First-principles data

tetragonal ordered In$_{0.5}$Al$_{0.5}$P in P$\bar{4}$m2, tetragonal, carbon in an interstitial position by DD-RSH-CAM (remark: a lower state may be missing; a charge may not be stable; this method missed its lab check) => double donor level (+2/+1) above E$_{v}$ 0.20 eV, double donor level (+2/+1) below E$_{c}$ 2.17 eV, double acceptor level (−1/−2) above E$_{v}$ 2.34 eV, double acceptor level (−1/−2) below E$_{c}$ 0.04 eV
P/1T-ZrS$_{2}$ monolayer (single adatom) by HSE06+D3(BJ)//r2SCAN+rVV10 (remark: not checked against measurements) => adsorption energy referenced to the isolated gas-phase atom (negative if bound) -1.657 eV
reaction 5 Ta(CH3)3Cl2(g) + 25/4 N2H4(g) → Ta5N6(s) + 13/4 N2(g) + 15 CH4(g) + 10 HCl(g) by RPBE//rev-vdW-DF2 (remark: this method missed its lab check, putting depositions too far uphill) => ΔE$_{el}$ for the reaction -18.06 eV, reaction Gibbs energy at 200 °C with all gaseous species at partial pressures of 1 bar -28.42 eV, reaction Gibbs energy at 300 °C with all gaseous species at partial pressures of 1 bar -30.20 eV, reaction Gibbs energy at 400 °C with all gaseous species at partial pressures of 1 bar -31.97 eV
amorphous multicomponent oxide with In, Ga and Zn cations in a mole ratio of 5:1:6, O atom (bonded to 2 In and 2 Zn at 2.08 to 2.14 Å), melt-quench model no. 5, without defects by HSE06 on r2SCAN geometries (remark: such values missed their lab check; a learned potential made the glass) => NQCC C_Q for ¹⁷O 4.19 MHz
sapphire (aluminum(III) oxide), oxygen-site chlorine paired with an aluminum vacancy defect, lowest-energy configuration for each charge state by r²SCAN (remark: not checked against measurements) => P$_{min}$ (q = -2, E$_{F}$ at VBM), lowest principal value of the elastic dipole tensor P$_{ij}$ (P > 0 for expansion) 8.2 eV, middle eigenvalue of the elastic dipole tensor, charge state -2, E$_{F}$ at the valence band maximum (positive for lattice expansion) 17.3 eV, largest elastic dipole eigenvalue at charge -2, Fermi energy at the valence-band maximum (positive if the lattice expands) 28.5 eV
oxidative addition IrH(CO)$_{3}$(g) + CH$_{3}$CH$_{2}$I(g) → IrH(C$_{2}$H$_{5}$)I(CO)$_{3}$(g) by transition-state theory with Eckart tunneling on r2SCAN-D4//ωB97X-D3(BJ) (remark: the same calculation in ωB97M-V missed its lab check on rates; may be far slower at low pressure; backside and radical paths weren't searched) => decadic logarithm of the reaction rate constant in cm³ per molecule per second at 100 °C in the high-pressure limit -27.7, decadic logarithm of the reaction rate constant in cm³ per molecule per second at 200 °C in the high-pressure limit -25.1, decadic logarithm of the reaction rate constant in cm³ per molecule per second at 300 °C in the high-pressure limit -23.4, decadic logarithm of the reaction rate constant in cm³ per molecule per second at 400 °C in the high-pressure limit -22.2
reactant complex of the gas-phase ligand exchange SnCl2 + Si(CH3)3(N(CH3)2) → Sn(N(CH3)2)Cl + SiCl(CH3)3, 2S+1 = 1 by ωB97X-D3(BJ) => r(Sn–Cl) of the scissile bond 2.40 angstrom, Sn-Cl Mayer bond order (bond broken by the reaction) 0.84, r(Si–N) of the scissile bond 1.81 angstrom, Si-N Mayer bond order (bond broken by the reaction) 0.83, Sn–N separation for the bond created by the reaction 2.39 angstrom, Mayer bond order of the Sn–N bond formed in the reaction 0.35
amorphous Al$_{2}$O$_{3}$ layer on beta-Ga$_{2}$O$_{3}$($\bar{2}$01), Ga atom (bonded to 5 O at 1.81 to 2.09 Å; 2.5 Å from the defect's centre; 0.1 Å into the β-Ga2O3 from the interface) at interstitial H (charge +1; 0.1 Å into the amorphous Al2O3 from the interface) in a stack by HSE06 ΔSCF (remark: atoms' shifts narrowly missed their lab check; one small model of the interface; the glass has partly ordered) => ΔBE of the Ga 2p level relative to the mean β-Ga$_{2}$O$_{3}$ line without the defect 1.04 eV